Computed values

Cu2In3 (P-3m1, no. 164) by r²SCAN => magnetization M 0.00 μB/atom